First-principles data

1. HfP2 (space group P21/m): r2SCAN+rVV10 net magnetic moment μ 0.00 Bohr magnetons per atom
2. Ti6Fe7Zn5 (space group P63/mmc): r2SCAN net magnetic moment μ 0.49 Bohr magnetons per atom
3. O6P2V (space group C2/c): r2SCAN+U net magnetic moment μ 0.00 Bohr magnetons per atom
4. As2Se5Zr (space group P-1): r2SCAN+rVV10 net magnetic moment μ 0.00 Bohr magnetons per atom
5. Br6Mn3Se3Y2 (space group R3c): r2SCAN (remark: the magnetic order is undecided) net magnetic moment μ 0.00 Bohr magnetons per atom
6. LiMn3V2Te6 (space group P-31m): r2SCAN+rVV10 (remark: the magnetic order is undecided) net magnetic moment μ 0.00 Bohr magnetons per atom
7. CN8Zr7 (space group C2/m): r2SCAN net magnetic moment μ 0.00 Bohr magnetons per atom
8. Al2O2(CO3) (space group C2/c): r2SCAN+rVV10 net magnetic moment μ 0.00 Bohr magnetons per atom
9. Ca2O5Y2 (space group P-3m1): r2SCAN net magnetic moment μ 0.00 Bohr magnetons per atom
10. I2Mg5O12 (space group R-3): r2SCAN net magnetic moment μ 0.00 Bohr magnetons per atom
11. AgF4Na (space group I4/mcm): r2SCANh net magnetic moment μ 0.00 Bohr magnetons per atom
12. Ba5KNi6O18 (space group P-62m): r2SCAN (remark: the magnetic order is undecided) net magnetic moment μ 0.03 Bohr magnetons per atom
13. Sc4Mn (space group C2/m): r2SCAN net magnetic moment μ 0.00 Bohr magnetons per atom
14. La2NiCuAl6 (space group I41md): r2SCAN net magnetic moment μ 0.00 Bohr magnetons per atom
15. As2Ga3Sb (space group I-4m2): r2SCAN+rVV10 net magnetic moment μ 0.00 Bohr magnetons per atom
16. BeHfNiS4 (space group P3m1): r2SCAN+rVV10 net magnetic moment μ 0.01 Bohr magnetons per atom